Computed values

r2SCAN meta-GGA gives monoclinic In3AgCa in #11 an absorption of a small sphere in water (400 to 700 nm) of 12 μm²/μm³ and an absorption of a small sphere in water (700 to 1350 nm) of 3.6 μm²/μm³.
r2SCAN meta-GGA gives tetragonal GaPt2MgCa in #119 an absorption of a small sphere in water (400 to 700 nm) of 23 μm²/μm³ and an absorption of a small sphere in water (700 to 1350 nm) of 6.6 μm²/μm³.
r2SCAN meta-GGA gives hexagonal In5Sr5Si in #187 an absorption of a small sphere in water (400 to 700 nm) of 19 μm²/μm³ and an absorption of a small sphere in water (700 to 1350 nm) of 4.2 μm²/μm³.
r2SCAN meta-GGA gives hexagonal Ta2Ti3Ge3 in #193 an absorption of a small sphere in water (400 to 700 nm) of 16 μm²/μm³ and an absorption of a small sphere in water (700 to 1350 nm) of 4.3 μm²/μm³.